r2SCAN, of the electrons alone, at long wavelengths predicts that NaZnP (P213) has a double refraction of 0.000 and a refractive index of 2.806.
r2SCAN, of the electrons alone, at long wavelengths gives Rb4K6Tl5Cl15 (P4/mmm) a double refraction of 0.074 and a refractive index of 1.794.
r2SCAN, of the electrons alone, at long wavelengths gives PtZrSe₄ (P2/c, no. 13) a double refraction of 1.247 and a refractive index of 3.610.
r2SCAN, of the electrons alone, at long wavelengths predicts that LaCl3 (Pm-3m) has a double refraction of 0.000 and a refractive index of 1.960. Experiment gives LaCl3 (P63/m) a refractive index of 1.9 (at 335 nm, at emission peak wavelength).
r2SCAN, of the electrons alone gives BiAuO₂ (C2/c, no. 15) a double refraction of 0.611 and a refractive index of 2.587.
r2SCAN, of the electrons alone, at long wavelengths gives Lu2CdTe4 (Fd-3m) a double refraction of 0.000 and a refractive index of 2.875.
r2SCAN, of the electrons alone, at long wavelengths gives RbTlS (P3m1, no. 156) a double refraction of 0.240.
r2SCAN, of the electrons alone, at long wavelengths gives BiF3 (R-3) a double refraction of 0.114 and a refractive index of 1.755. Experiment gives BiF3 (phase not stated) a refractive index of 1.64 (at 10000 nm).
r2SCAN, of the electrons alone, at long wavelengths gives NbO₂Cl (Ama2, no. 40) a double refraction of 0.109 and a refractive index of 2.032.
r2SCAN, of the electrons alone, at long wavelengths predicts that SrZn₂As₂ (P-3m1, no. 164) has a double refraction of 0.170 and a refractive index of 3.275.
r2SCAN, of the electrons alone gives demicheleite-(I) (BiSI) a double refraction of 0.648 and a refractive index of 2.943.
r2SCAN, of the electrons alone, at long wavelengths gives CsHfOF₃ (Pmmm, no. 47) a double refraction of 0.197 and a refractive index of 1.616.
r2SCAN, of the electrons alone gives α-WO₃ (P4/nmm, no. 129) a double refraction of 0.503 and a refractive index of 2.423. In experiments on WO3 (P21/c), the size of the birefringence is 0.42 (single crystal, 298 K, maximum birefringence, modified Chaulnes method) and the refractive index is 2.5 (single crystal, 298 K, mean of principal indices, modified Chaulnes method).
r2SCAN, of the electrons alone, at long wavelengths predicts that Li₃AuTe₂ (R-3c, no. 167) has a double refraction of 0.815 and a refractive index of 2.637.
HSE06, of the electrons alone, at long wavelengths predicts that FrMgF₃ (Pm-3m, no. 221) has a double refraction of 0.000 and a refractive index of 1.570.
r2SCAN, of the electrons alone, at long wavelengths predicts that CsNbB₂O₆ (Pmn2₁, no. 31) has a double refraction of 0.054 and a refractive index of 1.814.